At the LAK level, V_O in a monoclinic-HfO2(010) stack between TiN(001) electrodes (in monoclinic HfO2, 4.4 Å from the outermost electrode layer at interface 1, site with 4 Hf nearest neighbours, areal density 9.4×10¹³ cm⁻²) (remark: one site in one model; another form of the defect shifts it differently; only its sign was checked against measurements) shows a ΔΦB,n (> 0 when the effective work function increases) of 0.12 eV.
According to LAK, interstitial carbon in a monoclinic HfO2(001) stack between Ti3AlC(001) electrodes (defect density = 7.5×10¹³ cm⁻², located in the electrode's outer plane at interface 1) (remark: one site in one model; only its sign was checked against measurements) has a ΔΦB,n (> 0 when the effective work function increases) of 0.03 eV.
According to HSE06, F on O's site in a stack of amorphous ZrO2 between TiN(001) electrodes with 5.2 more O per nm² (1.9 Å from the electrode's outer plane at interface 1, at a site bonded to 1 Ti + 2 Zr, 8.6×10¹³ per cm²) (remark: one site in one model; only its sign was checked against measurements) has a ΔΦB,n (> 0 when the effective work function increases) of -0.15 eV.
At the HSE06 level, Ti-site Al in TiN(111)/o-phase Hf0.5Zr0.5O2/TiN(111) (6.3×10¹³ cm⁻² in the electrode's outermost atomic plane at interface 1, on a site with bonds to 3 N, 1 O and 1 Zr) (remark: one site in one model; includes another atom's leaving its site; the oxide holds a little charge at the Fermi level; run without spin; only its sign was checked against measurements) shows a ΔΦB,n (> 0 when the effective work function increases) of 0.04 eV.
At the r2SCAN level, Al on W's site in a stack of orthorhombic Hf0.5Zr0.5O2 between W(001) electrodes with 6.0 more O per nm² (in the electrode's outer plane at interface 1, at a site bonded to 2 O + 6 W, 7.5×10¹³ per cm²) (remark: one site in one model; only its sign was checked against measurements) shows a ΔΦB,n (> 0 when the effective work function increases) of -0.14 eV.
At the PBEsol level, O interstitial in a TaN(001)/amorphous HfO2/TaN(001) stack with 4.8 additional O per nm² (N = 8.0×10¹³ cm⁻², 1.9 Å from the electrode's outermost plane at interface 2) (remark: one site in one model; includes a wider rearrangement of the stack; only its sign was checked against measurements) shows a ΔΦB,n (> 0 when the effective work function increases) of 0.14 eV.
According to HSE06, N interstitial in an Pt(111)-electroded amorphous HfO2 stack (N = 9.9×10¹³ cm⁻², 0.9 Å from the electrode's outermost plane at interface 1) (remark: one site in one model; run without spin; only its sign was checked against measurements) has a ΔΦB,n (> 0 when the effective work function increases) of 0.00 eV.